Computed values

compound & symmetry & system & method & valence band maximum below the vacuum level [eV] \\
\hline
AgCsS3(010) slab & C2/c & film 12.9 angstroms in thickness & DFT (r2SCAN) & 4.96 \\
InClBr2 & C2 & nanosheet, 3 ML & DFT (LDA) & 7.59 \\
AcNaTe2 & - & (11-20)-oriented slab, ~9 Å thick ({110} of the parent cubic lattice), outermost Ac replaced by Bi & MS0 & 5.26 \\
Ag2HgGeSe3Te & Cm & (010) surface, 8.4 Å film & DFT (r2SCAN) & 5.86 \\
HgCd4S3Te2(010) slab & Cm & film 6.5 angstroms in thickness & hybrid DFT (HSE06) & 5.99 \\
MoZrSe4 & Cm & nanosheet, 1-layer & HSE06+D3(BJ) & 6.26 \\
Hg2MgS3(010) slab & Imm2 & film 12.3 angstroms in thickness & DFT (r2SCAN) & 6.33 \\
CsTlTe & P3m1 & (11-20) surface, 12.4 Å film & DFT (r2SCAN) & 3.79 \\